Calculated properties

An O atom (bonded to 3 Zn; 2.01 Å from the defect) at interstitial H (charge +1; as a hydroxyl; nearest metals Ga at 2.4 Å, Ga at 2.5 Å, Zn at 2.8 Å, Zn at 2.9 Å and Zn at 3.3 Å) in amorphous gallium-zinc oxide (2:1 Ga:Zn) was studied in r²SCAN (remark: such values missed their lab check; a learned potential made the glass; includes a lasting rearrangement of the glass; the sign means little, as η is near 1), where its electric quadrupole coupling constant C_Q of the O-17 nucleus equals 2.54 MHz and its quadrupolar asymmetry parameter η_Q equals 0.95. An O atom (bonded to 1 In, 1 Ga and 2 Zn; 3.50 Å from the defect) at an O vacancy (charge +2; the missing O was bonded to 2 In, 1 Ga and 1 Zn; nearest metals Ga at 2.1 Å, In at 2.4 Å, Zn at 2.6 Å, In at 2.8 Å and Zn at 3.2 Å) in amorphous InGaZnO4 was studied in HSE06 on r2SCAN geometries (remark: such values missed their lab check; a learned potential made the glass; includes a lasting rearrangement of the glass), where its electric quadrupole coupling constant C_Q of the O-17 nucleus equals 3.16 MHz. Within HSE06 on r2SCAN geometries, an O atom (bonded to 2 In, 1 Ga and 1 Zn; 3.27 Å from the defect) at an O vacancy holding one H (charge +1; as H on metal; the missing O was bonded to 2 In and 2 Zn; nearest metals In at 1.9 Å, Zn at 2.5 Å, In at 2.6 Å, Zn at 3.0 Å and Zn at 3.4 Å) in amorphous multicomponent oxide with In, Ga and Zn cations in a mole ratio of 1:1:2 (remark: such values missed their lab check; a learned potential made the glass) is found to have an electric quadrupole coupling constant C_Q of the O-17 nucleus of -1.76 MHz. An O atom (bonded to 2 In, 1 Ga and 1 Zn; 3.46 Å from the defect) at an O vacancy (charge +2; the missing O was bonded to 1 In, 1 Ga and 1 Zn; nearest metals Ga at 2.1 Å, Zn at 2.1 Å, In at 2.3 Å, In at 3.7 Å and In at 3.8 Å) in amorphous multicomponent oxide with In, Ga and Zn cations in a mole ratio of 2:1:1 was studied in r²SCAN (remark: such values missed their lab check; a learned potential made the glass), where its electric quadrupole coupling constant C_Q of the O-17 nucleus equals 1.65 MHz and its quadrupolar asymmetry parameter η_Q equals 0.46.